Simulation summary

formula  symmetry  case  functional  result  lab value
ThNiSn  P63mc  temperature: 300  r2SCAN  lattice thermal conductivity along the most conductive direction at 300 K (BTE, r2SCAN) 2.39 W/(m·K); isotopically pure average lattice thermal conductivity at 300 K (r2SCAN, BTE) 2.29 W/(m·K); four-phonon contribution to the total scattering rate of heat-carrying phonons at 300 K (BTE, r2SCAN) 6.0 %; Λ_50 at 300 K (phonon BTE, r2SCAN) 23.9 nm; r2SCAN phonon thermal conductivity in the a direction at 300 K from Boltzmann transport theory 2.21 W/(m·K); lattice thermal cond. κ_latt ∥ b (T = 300 K, r2SCAN, Boltzmann eq.) 2.21 W/(m·K)  -
triclinic (C2H6)(CH4)(HCl)2(PBrF2)  P1, No. 1  (1-10) surface  r2SCAN+rVV10  surface energy 0.1 J/m²  -
alpha-alumina  -  temperature: 300, grain: 20  r2SCAN  lattice thermal conductivity κ_L in the c direction at 300 K from the phonon BTE with the r2SCAN functional 38.73 W/(m·K)  thermal conductivity = 35 W/(m K) (α (sapphire), single crystal, along c)
Mn3FeGe2  Ibam  (010) surface  r2SCAN  workfunction 4.1 eV  -